Simulation summary

NaCu2(SO4)2(OH)·H2O (Cm); HSE06; computed direct band gap 4.27 eV
RaCrP2O7 (P-1); r2SCAN+U; zz component of the Ra electric-field-gradient tensor in its principal axis system -19.0 ×10²¹ V/m²; EFG asymmetry (Ra) 0.59; zz component of the Cr electric-field-gradient tensor in its principal axis system -1.55 ×10²¹ V/m²; EFG asymmetry (Cr) 0.79; size of the Cr NMR quadrupolar coupling CQ 5.61 MHz; max. NQR freq. (Cr) 3.09 MHz
Cr7Se8 (C2/m); r2SCAN; average Bader volume per Cr atom 11.7 Å3; average Bader volume per Se atom 26.6 Å3
Ca2YRhO6 (P21/c); r2SCAN; plasma energy 1.42 eV; rms Fermi velocity ⟨v_F²⟩^(1/2) 1.58 ×10⁵ m/s; λ × ρ0 42.2 ×10⁻¹⁶ Ω m²; min. plasma freq. 1.27 eV; highest plasma frequency ωp in any direction 1.52 eV; best-axis ρλ 37.2 ×10⁻¹⁶ Ω m²